Simulation summary

C<sub>32</sub>H<sub>30</sub>N<sub>10</sub>O<sub>4</sub>S<sub>2</sub> (P-1) by r²SCAN+rVV10 => density-of-states mass of conduction electrons 7.2 m₀, 300 K effective density of conduction-band states N<sub>C</sub> 4.8e+20 per cm³, energy difference between the first and second conduction bands 0.44 eV, effective hole mass 28 m₀, m<sub>dh</sub>* 13 m₀, valence band effective density of states N<sub>v</sub> at room temperature 1.2e+21 per cm³
Ba2Au3SnSb4 (P-4m2) by r²SCAN+rVV10 => reflectance at a wavelength of 450 nm 52 %, reflectance at a wavelength of 550 nm 52 %, reflectance at a wavelength of 633 nm 53 %, reflectance at a wavelength of 650 nm 53 %
NbPd<sub>6</sub>Ag (P4/mmm) by DFT-r2SCAN => interband contribution to ε<sub>2</sub> at 0.5 eV 21, interband contribution to ε<sub>2</sub> at 0.75 eV 21, interband contribution to ε<sub>2</sub> at 1 eV 26, interband contribution to ε<sub>2</sub> at 1.25 eV 29, interband contribution to ε<sub>2</sub> at 1.5 eV 39, interband contribution to ε<sub>2</sub> at 2 eV 40
Zr<sub>6</sub>CoRh (I4/mmm) by DFT-r2SCAN => interband contribution to ε<sub>2</sub> at 3 eV 15, interband contribution to ε<sub>2</sub> at 5 eV 10
Sr<sub>2</sub>GeTeSe<sub>5</sub> (Cmc2<sub>1</sub>) by r²SCAN+rVV10 => average QTAIM charge of Sr 1.54 e, average QTAIM charge of Ge 0.79 e, average QTAIM charge of Te 0.57 e, average QTAIM charge of Se -0.89 e
Sc5NiIr4 (P4/mmm) by DFT-r2SCAN => Bader volume averaged over Sc sites 9.7 Å³, Bader volume averaged over Ni sites 19.9 Å³, Bader volume averaged over Ir sites 23.9 Å³
ordered Ba<sub>0.5</sub>Sr<sub>0.5</sub>B<sub>6</sub> (Fm-3m) by DFT-r2SCAN => average QTAIM charge of Ba 1.43 e, average QTAIM charge of Sr 1.55 e, average QTAIM charge of B -0.25 e
SrAg<sub>3</sub>O<sub>4</sub> (Pm-3n) by DFT-r2SCAN => lightness (L*) 54, CIE a* 3, color parameter b* -7, metric chroma C*<sub>ab</sub> 8
Cs2CmF6 (P-3m1) by DFT-HSE06 => theoretical minimum direct band gap 2.55 eV, theoretical fundamental gap including spin–orbit effects 2.44 eV
Cr2OSe (P21/m) by DFT-r2SCAN => CBM effective mass 1.30 m₀
Ca<sub>3</sub>MgSc<sub>3</sub>Se<sub>8</sub> (R-3m) by DFT-r2SCAN => ΔH<sub>f</sub> -2.00 eV atom⁻¹
Ba<sub>2</sub>Sr<sub>6</sub>PdPt (Fm-3m) by DFT-r2SCAN => saturation magnetization 0.016 T, spin polarization ratio at the Fermi level -28 %